DFT results

With r2SCAN+rVV10, we obtain for the band of the C-C stretch of CH3 bonded to C (mixed with the symmetric N-C stretch of CH2 bonded to C and N; the 2nd highest in wavenumber of 3 such; one mode per cell) at the reacting site after the step Si-H* + Hf(NEt2)4 → Si-Hf(NEt2)3* + HNEt2 on Si(100)-(2×1)-H phase with all dimers doubly occupied as H–Si–Si–H (1.2 nm² cell) (remark: the product may have lower forms) an average length of the stretching bonds of 1.524 Å, a longitudinal Cartesian force constant between the bonded atoms of 17.5 eV/Å² and a relative weight of the specified vibration in the band of 46 %. With RPBE//rev-vdW-DF2, we obtain for Al(CH3)3 adsorbed on an Al/Ni-terminated NiAl(110) slab already carrying 3.0 Me-amd per nm² (1.64 nm² cell, Me-amd: N,N'-dimethylacetamidinate) (remark: the same calculation in rev-vdW-DF2 missed its lab check on clean surfaces; the clean surface's cell may differ in width; it binds differently on the clean surface) a change in E_ads with respect to the pristine surface (positive = less strongly bound) of 0.28 eV. Calculations on Ti-O bond scission by aqueous OH⁻ in Ti(OH)3-OSi(OH)3 (a model cluster for Ti silicate) (3 further explicit waters, etchant at 1 mol/L, hydrolysis) with r2SCAN-D4/SMD//B3LYP-D4 (remark: this method missed its lab check; the vibrations don't confirm a saddle; the metal has fewer neighbors than in many solids, so may react far more easily than its film; the metal may hold too few waters; ωB97M-V's barriers on metals are below measured ones; forms with a further bridge, which can be much lower, were left out) yield a largest free energy barrier at 25 °C measured from the reactants or any preceding minimum of 36.7 kJ mol⁻¹ and a lg(k/s⁻¹) per bond from Eyring theory at 25 °C and c(etchant) = 1 mol/L of 6.4. With r2SCAN+rVV10, we obtain for a single gallium adatom on a bare InP(110) surface (remark: this method missed its lab check on metal adatoms) a ΔE_ads from the free atom (negative = exothermic) of -2.081 eV. Calculations on the reactant complex (RC) of the oxidative addition Rh(CH2CHCH2)(CO)(g) + N2H4(g) → Rh(CH2CHCH2)(NH2)2(CO)(g) (singlet) with ωB97X-D3(BJ) yield a N···N separation for the bond broken by the reaction of 1.43 Å, a MBO(N–N), bond broken by the reaction of 1.07, a r(Rh–N) for the shorter of the bonds formed in the reaction of 2.16 Å, a MBO of the shorter Rh–N bond formed by the reaction of 0.36, an internuclear distance R(Rh–N) for the longer bond formed on going from reactants to products of 3.05 Å and a MBO of the longer Rh–N bond formed by the reaction of 0.00. With PBE0-D3(BJ)/SMD//B3LYP-D4, we obtain for Si–N scission by OH⁻(aq) at SiF2-NH in cyclo-SiF2NH(SiH2NH) (Si3N4 cluster model) (3 further explicit waters, etchant at 1 mol/L, associative path) (remark: this method missed its lab check; ωB97M-V's Si-N barriers are far below those from measured etch rates) a largest free energy barrier at 25 °C measured from the reactants or any preceding minimum of 38.7 kJ mol⁻¹ and a lg(k/s⁻¹) per bond from Eyring theory at 25 °C and c(etchant) = 1 mol/L of 6.0. With r²SCAN, we obtain for Mg diffusing by the vacancy mechanism in MoN (molybdenum mononitride) (Pnma) (on Mo's site, paired with a vacancy of Mo, axes b < c < a) (remark: this method missed its lab check; the perfect host can distort, which makes this less sure; a structure wasn't relaxed in its final electronic state) an extrinsic diffusion activation energy (fixed vacancy concentration) of 2.53 eV. With HSE, we obtain for interstitial O near the interfaces of the Si(001)/SiO2/Hf0.5Zr0.5O2 stack (0.1 Å into the amorphous Hf0.5Zr0.5O2 from interface 2, the first interface of SiO2 with Hf0.5Zr0.5O2, bonded to 1 Si + 2 Zr at charge 0, bonded to 1 Si + 2 Zr at charge -2, Fermi level at the VBM of Si, against O2 molecules) (remark: one site in one model; the defect moves or rebonds away from this site; not checked against measurements) a defect formation energy E_f for q = 0 of 1.14 eV. With LDA on rescaled PBEsol geometries, we obtain for the step along [1-10] on the (110) surface of W (tungsten) (Im-3m) (unreconstructed, one layer high) (remark: not checked against measurements; not resolved from the numerical error) an inverse-square step repulsion constant A (A/w² contribution to the step energy per length at separation w) of -209 meV Å. With r²SCAN, we obtain for an O atom (bonded to 2 Ga and 1 Zn; 3.87 Å from the defect) at an O vacancy with one H 2.6 Å away (charge -1; as H on metal; the missing O was bonded to 3 Ga; the metals nearest to the vacant site are Ga at 1.4 Å, Ga at 1.6 Å, Ga at 2.2 Å, Ga at 3.4 Å and Zn at 3.4 Å) in amorphous Ga-Zn oxide (Ga:Zn = 2:1) (remark: such values missed their lab check; a learned potential made the glass; metals trap two of the electrons) a C_Q(¹⁷O) of 5.13 MHz and a quadrupolar asymmetry of 0.42. Calculations on a Ga atom (bonded to 5 O; to 4 O without the defect; 2.76 Å from the defect) at an O vacancy (charge +2; the missing O was bonded to 3 Ga; nearest metals Ga at 1.9 Å, Ga at 2.2 Å, Ga at 2.8 Å, Ga at 3.0 Å and Ga at 3.3 Å) in amorphous indium-gallium oxide (1:5 In:Ga) with r²SCAN (remark: not checked against measurements; a learned potential made the glass; includes a lasting rearrangement of the glass; without the cell's charged background, about 0.2 eV higher per unit of positive charge; with the core hole its sign may differ) yield a Ga 1s BE shift (initial state only) vs. mean Ga BE of the defect-free film of 0.05 eV and an initial-state Ga 1s core-level shift (CLS) from the same atom's binding energy in the pristine structure of 0.07 eV. Calculations on the Ge-Ge pair (Ge(Y)–Ge(Y)) in C-type yttria (charge -1, spin 1/2, on the Y site with 6 O at a mean 2.28 Å and the Y site with 6 O at a mean 2.28 Å, about C1 symmetry, nucleus: O with 3 Y at 2.17 to 2.21 Å, 2.75 Å from the atom with the most spin) with r2SCAN on HSE06 geometries (remark: this charge is never the stable one; in a test radical the isotropic part was over 25% off the all-electron value) yield an a_iso(¹⁷O) of -17.4 MHz and an anisotropic ¹⁷O hyperfine coupling constant b (A∥ = a + 2b) of -4.87 MHz.